First-principles data

r²SCAN+rVV10 predicts that La2Th2Pu in I4/mmm has a ρ_calc of 10.38 g/cm3, an E_coh of 4.98 eV per atom and an electronic DOS g(E_F) of 1.071 per eV per atom.

r²SCAN+rVV10 predicts that Sc3TiMnP5 in P3m1 has a ρ_calc of 3.78 g/cm3, an energy relative to competing phases of 41 meV atom⁻¹, an E_coh of 5.25 eV per atom and an electronic DOS g(E_F) of 0.27 per eV per atom.

r2SCAN gives FeNiGe in P63/mmc a ρ_calc of 8.54 g/cm3, an energy relative to competing phases of 52 meV atom⁻¹, an E_coh of 4.53 eV per atom and an electronic DOS g(E_F) of 0.47 per eV per atom.

r²SCAN+rVV10 gives WMoO5 in P21 a ρ_calc of 7.40 g/cm3, an energy relative to competing phases of 20 meV atom⁻¹, an E_coh of 6.33 eV per atom and an electronic DOS g(E_F) of 0.11 per eV per atom.